DFT results

Q: What does r2SCAN give for a neutral nitrogen monovacancy (V$_{\mathrm{N}}$) in Na$_2$Fe$_2$Ge$_2$N in C2/m (N-rich)?
A: The E$_f$ is 1.97 eV.

Q: What does r2SCAN give for a neutral ruthenium monovacancy (V$_{\mathrm{Ru}}$) in YNiRuGe$_2$ in I-4m2 (Ru-rich)?
A: The E$_f$ is 0.38 eV.

Q: What does r2SCAN give for a neutral Te vacancy in CuNi2Te4 in Fd-3m (Te-rich)?
A: The E$_f$ is 1.43 eV.

Q: What does r2SCAN give for a neutral Ti vacancy in CeTi2O6 in C2/m (Ti-rich)?
A: The E$_f$ is 13.66 eV.

Task: estimate the r2SCAN result for a neutral silicon monovacancy (V$_{\mathrm{Si}}$) in zircon-type hafnium silicate (Si-rich).
Answer: E$_f$ 13.75 eV

Task: estimate the r2SCAN result for a neutral sulfur monovacancy (V$_{\mathrm{S}}$) in Ba$_5$In$_4$Te$_4$S$_7$ in Imm2 (S-rich).
Answer: E$_f$ 1.89 eV

Q: What does r2SCAN+U give for a neutral oxygen monovacancy (V$_{\mathrm{O}}$) in Sr$_2$FeTaO$_6$ in P2$_1$/c (O-rich)?
A: The E$_f$ is 4.90 eV.

Q: What does r2SCAN+rVV10 give for a neutral tellurium monovacancy (V$_{\mathrm{Te}}$) in Y$_2$GaTe in Cmcm (Te-rich)?
A: The E$_f$ is 4.04 eV.

Q: What does r2SCAN+rVV10 give for a neutral sulfur monovacancy (V$_{\mathrm{S}}$) in ScAsS in P4/nmm (S-rich)?
A: The E$_f$ is 2.98 eV.

Task: estimate the r2SCAN result for a neutral copper monovacancy (V$_{\mathrm{Cu}}$) in Cu$_2$CdIn$_2$Se$_5$ in Cm (Cu-rich).
Answer: E$_f$ 0.34 eV

Q: What does r2SCAN give for a neutral aluminum monovacancy (V$_{\mathrm{Al}}$) in AlCrO$_3$ in R-3 (Al-rich)?
A: The E$_f$ is 9.52 eV.

Task: estimate the r2SCAN+D4 result for a neutral Te vacancy in BiCuTe2 in Pnma (Te-rich).
Answer: E$_f$ 2.01 eV

Task: estimate the r2SCAN result for a neutral oxygen monovacancy (V$_{\mathrm{O}}$) in BaCdO$_2$ in Pnma (O-rich).
Answer: E$_f$ 3.57 eV

Task: estimate the r2SCAN+rVV10 result for a neutral cadmium monovacancy (V$_{\mathrm{Cd}}$) in ordered Cd$_{0.2}$Zn$_{0.8}$Se in I-4m2 (Cd-rich).
Answer: E$_f$ 3.26 eV

Task: estimate the r2SCAN result for a neutral gallium monovacancy (V$_{\mathrm{Ga}}$) in Ga$_2$Si$_2$O$_7$ in P2$_1$/c (Ga-rich).
Answer: E$_f$ 10.06 eV

Task: estimate the r2SCAN result for a neutral oxygen monovacancy (V$_{\mathrm{O}}$) in Bi$_5$TiNbWO$_{15}$ in Cc (O-rich).
Answer: E$_f$ 3.83 eV

Q: What does PBEsol give for a neutral aluminum monovacancy (V$_{\mathrm{Al}}$) in ZrPdAl in Amm2 (Al-rich)?
A: The E$_f$ is 2.77 eV.

Task: estimate the r2SCAN result for a neutral selenium monovacancy (V$_{\mathrm{Se}}$) in wurtz-stannite Cu$_2$CdSiSe$_4$ (Se-rich).
Answer: E$_f$ 2.61 eV

Task: estimate the HSE06 result for a neutral oxygen monovacancy (V$_{\mathrm{O}}$) in Y$_4$Zr$_3$O$_{12}$ in P1 (O-rich).
Answer: E$_f$ 6.33 eV

Task: estimate the r2SCAN result for a neutral platinum monovacancy (V$_{\mathrm{Pt}}$) in Mg$_3$Pt in P6$_3$/mmc (Pt-rich).
Answer: E$_f$ 2.99 eV

Q: What does r2SCAN give for a neutral O vacancy in Ti3SnO8 in Cmmm (O-rich)?
A: The E$_f$ is 4.00 eV.

Task: estimate the r2SCAN result for a neutral tungsten monovacancy (V$_{\mathrm{W}}$) in Ru$_2$WSi in P4/mmm (W-rich).
Answer: E$_f$ 2.22 eV

Q: What does r2SCAN give for a neutral indium monovacancy (V$_{\mathrm{In}}$) in Sr$_{11}$Ag$_4$In$_9$ in Cmmm (In-rich)?
A: The E$_f$ is 1.48 eV.

Q: What does r2SCAN give for a neutral oxygen monovacancy (V$_{\mathrm{O}}$) in Sr$_2$La$_2$O$_5$ in Cmcm (O-rich)?
A: The E$_f$ is 6.80 eV.

Q: What does r2SCAN give for a neutral silicon monovacancy (V$_{\mathrm{Si}}$) in Ag$_4$SiO$_4$ (silver orthosilicate) in P4$_2$/n (Si-rich)?
A: The E$_f$ is 12.10 eV.

Task: estimate the r2SCAN+rVV10 result for a neutral iodine monovacancy (V$_{\mathrm{I}}$) in K$_2$AuI in I4$_1$/amd (I-rich).
Answer: E$_f$ 3.55 eV

Task: estimate the r2SCAN result for a neutral Zn vacancy in LaAuZn3 in Cmcm (Zn-rich).
Answer: E$_f$ 0.84 eV

Q: What does r2SCAN give for a neutral lanthanum monovacancy (V$_{\mathrm{La}}$) in La$_4$Rh$_3$Si in Pmm2 (La-rich)?
A: The E$_f$ is 1.50 eV.

Q: What does r2SCAN give for a neutral O vacancy in Li2HfWO6 in Pc (O-rich)?
A: The E$_f$ is 4.05 eV.

Q: What does r2SCAN give for a neutral oxygen monovacancy (v$_{\mathrm{O}}$) in VSbO$_4$ (vanadium antimonate) in I4$_1$md (O-rich)?
A: The E$_f$ is 3.76 eV.

Task: estimate the r2SCAN+rVV10 result for a neutral copper monovacancy (V$_{\mathrm{Cu}}$) in Cu$_2$HgGeTe$_3$S in Cm (Cu-rich).
Answer: E$_f$ 0.33 eV

Task: estimate the HSE06 result for a neutral oxygen monovacancy (V$_{\mathrm{O}}$) in Y$_3$InO$_6$ in Ia-3 (O-rich).
Answer: E$_f$ 5.18 eV